First-principles data

| Crystal | System | Method | Cleavage energy [J/m2] |
|---|---|---|---|
| CdI2-type silicon disulfide | 2D sheet, 2 layers | HSE06+D3 | 0.27 |